[DFT (r2SCAN)] SiO₂ (P4₂/mnm), rutile structure, uniaxial tensile stress along [100]: stored elastic energy at 1% elongation = 0.8 meV atom⁻¹, stored elastic energy at 2.5% elongation = 5.0 meV atom⁻¹, stored elastic energy at 5% elongation = 19.5 meV atom⁻¹, stored elastic energy at 7.5% elongation = 42.4 meV atom⁻¹, stored elastic energy at 10% elongation = 72.1 meV atom⁻¹
[DFT (r2SCAN)] CdSe (F-43m), in tension along [111], other stresses relaxed: stored elastic energy at 15% elongation = 117.5 meV atom⁻¹, stored elastic energy at 16.4% elongation = 138.2 meV atom⁻¹, stored elastic energy at 17.5% elongation = 153.6 meV atom⁻¹, stored elastic energy at 18.1% elongation = 162.4 meV atom⁻¹, stored elastic energy at 18.8% elongation = 171.1 meV atom⁻¹, stored elastic energy at 20% elongation = 187.4 meV atom⁻¹
[DFT (r2SCAN)] RuSi (Pm3̄m), one-dimensional strain normal to (111), laterally clamped (remark: past the first instability in r2SCAN): stored elastic energy at 9% elongation = 92.3 meV atom⁻¹, stored elastic energy at 12% elongation = 151.3 meV atom⁻¹, stored elastic energy at 15% elongation = 218.0 meV atom⁻¹, stored elastic energy at 18% elongation = 289.7 meV atom⁻¹, stored elastic energy at 21% elongation = 364.4 meV atom⁻¹, stored elastic energy at 24% elongation = 440.7 meV atom⁻¹
[r2SCAN+rVV10] Sb₂Te₃ (R3̄m), tetradymite structure, (0001)[21̄1̄0] shear, other stresses relaxed: deformation energy (5.7% strain in shear) = 4.4 meV atom⁻¹, deformation energy (6.1% strain in shear) = 4.9 meV atom⁻¹, deformation energy (7% strain in shear) = 5.9 meV atom⁻¹